DFT results

Formula	Space group	Theory	Remark	Result
SnGe2N4	Pm, no. 6	PET-MAD-S 1.6 (machine-learned potential)	-	Hill shear modulus 58.39 GPa; polycrystalline Young's modulus (Hill) 151.6 GPa; Poisson's ratio (Hill) 0.298; calculated Vickers hardness (empirical relation) 8.818 GPa; vL (polycrystal) 6.041 km/s; polycrystalline transverse sound velocity 3.242 km/s
zinc blende germanium carbide	-	CHGNet 0.3.0 (machine-learned potential)	-	Hill shear modulus 25.44 GPa; polycrystalline Young's modulus (Hill) 73.25 GPa; C11 220.4 GPa; C12 195.0 GPa; C44 40.37 GPa; Poisson's ratio (Hill) 0.440
In3PAsSb	P3m1	PET-OMAD-S (machine-learned potential)	-	Hill shear modulus 22.98 GPa; polycrystalline Young's modulus (Hill) 60.02 GPa; C11 85.49 GPa; C12 35.14 GPa; C13 31.77 GPa; C33 96.64 GPa
TiSiN2O	Cc, no. 9	MACE-MPA-0+D3(BJ) (machine-learned potential)	doubtful: it relaxed to a cell whose proportions differ from the given one's by over 8%	Hill shear modulus 51.17 GPa; polycrystalline Young's modulus (Hill) 132.2 GPa; Poisson's ratio (Hill) 0.292; vL (polycrystal) 7.653 km/s; polycrystalline transverse sound velocity 4.146 km/s; Debye temperature from elastic wave velocities 580.1 K
Pd3PtGe2Si2	Pm, no. 6	MACE-MPA-0 (machine-learned potential)	-	Hill shear modulus 49.41 GPa; polycrystalline Young's modulus (Hill) 131.8 GPa; highest Gamma-point phonon wavenumber of the calculated cell 314.9 cm-1; formation energy referenced to the Pmn21 phases of Pd2GeSi and Pt2GeSi -1.649 meV per atom; Poisson's ratio (Hill) 0.334; vL (polycrystal) 4.567 km/s
InGaAlN3	P3m1, no. 156	PET-OMAD-S (machine-learned potential)	-	Hill shear modulus 78.45 GPa; polycrystalline Young's modulus (Hill) 203.1 GPa; C11 283.6 GPa; C12 104.9 GPa; C13 89.21 GPa; C33 349.6 GPa
Fe4Ni	Fmmm, no. 69	SevenNet-0 (machine-learned potential)	-	Hill shear modulus 51.27 GPa; polycrystalline Young's modulus (Hill) 123.5 GPa; Poisson's ratio (Hill) 0.204; vL (polycrystal) 4.094 km/s; polycrystalline transverse sound velocity 2.495 km/s; Debye temperature from elastic wave velocities 364.8 K
Nb3CN2	Immm, no. 71	PET-MAD-S 1.6 (machine-learned potential)	-	Hill shear modulus 116.2 GPa; polycrystalline Young's modulus (Hill) 305.5 GPa